First-principles data

Rh [Fm-3m], cleavage through a sheet of Sc on Rh sites in the (111) plane, 4.0 Sc per nm² or 1 per 4 primitive cells of the plane, neutral cell, cut between atomic planes 2.19 Å apart | r2SCAN (remark: not checked against measurements; r2SCAN probably overstates the clean faces' magnetism) | energy per unit cross-sectional area to cleave into two relaxed surfaces: 4.39 J m⁻²